Calculated properties

formula & symmetry & system & method & average Mössbauer isomer shift (IS) referenced to InSb [mm/s] \\
\hline
Ti$_{3}$Pt$_{4}$Sb$_{4}$ & No. 121 & 121Sb Mössbauer spectrum & r2SCAN & 1.86 \\
IrAuSb$_{4}$ & No. 14 & 121Sb Mössbauer spectrum & r2SCAN & -0.53 \\
MgSb$_{2}$O$_{2}$(PO$_{4}$)$_{2}$ & No. 1 & 121Sb Mössbauer spectrum & r2SCAN & -0.55 \\
Ni$_{2}$Sb$_{3}$As & No. 6 & 121Sb Mössbauer spectrum & r2SCAN & -0.91 \\
Ca2ZnSb2 & Cmc21 & 121Sb Mössbauer spectrum & r²SCAN+rVV10 & 1.25 \\
hexagonal Sb2Te & P-3m1 & 121Sb Mössbauer spectrum & r²SCAN+rVV10 & -3.84 \\
Y$_{2}$PdSb$_{2}$ & No. 186 & 121Sb Mössbauer spectrum & r²SCAN+rVV10 & 1.80 \\
Sr$_{2}$Pd$_{3}$CuSb$_{4}$ & No. 115 & 121Sb Mössbauer spectrum & r2SCAN & 0.25 \\
Ba$_{3}$CuSb$_{2}$O$_{9}$ & No. 9 & 121Sb Mössbauer spectrum & r2SCAN & 7.44 \\
Ba$_{3}$Cu$_{2}$Sb$_{4}$ & No. 12 & 121Sb Mössbauer spectrum & r²SCAN+rVV10 & 0.27 \\
Ba2GaSb2 & C2/m & 121Sb Mössbauer spectrum & r²SCAN+rVV10 & 0.40 \\
La$_{4}$Ni$_{3}$Sb$_{8}$ & No. 115 & 121Sb Mössbauer spectrum & r²SCAN+rVV10 & 0.08 \\
Sb$_{3}$As$_{2}$ & No. 166 & 121Sb Mössbauer spectrum & r²SCAN+rVV10 & -2.63 \\
Sr2Cu4Sb3As & P-4m2 & 121Sb Mössbauer spectrum & r2SCAN & 0.95 \\
Ca$_{3}$Y$_{2}$Sb$_{3}$O$_{14}$ & No. 12 & 121Sb Mössbauer spectrum & r2SCAN & 8.48 \\
Ni$_{3}$IrSb$_{8}$ & No. 10 & 121Sb Mössbauer spectrum & r2SCAN & -0.58 \\
SrNiPdSb$_{2}$ & No. 129 & 121Sb Mössbauer spectrum & r2SCAN & 0.45 \\
Sb$_{8}$Te$_{9}$ & No. 166 & 121Sb Mössbauer spectrum & r²SCAN+rVV10 & -5.29 \\
La2ScSb3 & C2/m & 121Sb Mössbauer spectrum & r²SCAN+rVV10 & 1.05 \\
Ti$_{2}$CoRhSb$_{2}$ & No. 6 & 121Sb Mössbauer spectrum & r2SCAN & 2.80 \\
antimonous sulfate & No. 14 & 121Sb Mössbauer spectrum & r2SCAN & -9.05 \\
Sr2GeSb2 & P21/c & 121Sb Mössbauer spectrum & r²SCAN+rVV10 & 0.51 \\
Ba$_{2}$InGa$_{2}$Sb$_{4}$ & No. 12 & 121Sb Mössbauer spectrum & r²SCAN+rVV10 & -0.36 \\
Sc2Ni2BiSb & Pm & 121Sb Mössbauer spectrum & r2SCAN & 2.52 \\
SrAgSb$_{2}$ & No. 62 & 121Sb Mössbauer spectrum & r²SCAN+rVV10 & -0.61 \\
AgSb$_{6}$Te$_{10}$ & No. 166 & 121Sb Mössbauer spectrum & r²SCAN+rVV10 & -5.71 \\
Th6Sb3AsP2 & C2/m & 121Sb Mössbauer spectrum & r²SCAN+rVV10 & 1.37 \\
Zr$_{4}$CuSb$_{7}$ & No. 100 & 121Sb Mössbauer spectrum & r2SCAN & 0.42 \\
Mg$_{2}$CdSb$_{2}$ & No. 156 & 121Sb Mössbauer spectrum & r²SCAN+rVV10 & 0.84 \\
Hg$_{3}$Bi$_{4}$Sb$_{2}$ & No. 2 & 121Sb Mössbauer spectrum & r²SCAN+rVV10 & -2.33 \\
La$_{3}$TiSb$_{5}$ & No. 193 & 121Sb Mössbauer spectrum & r²SCAN+rVV10 & 0.31 \\
SrIrSb$_{2}$ & No. 71 & 121Sb Mössbauer spectrum & r²SCAN+rVV10 & 0.58 \\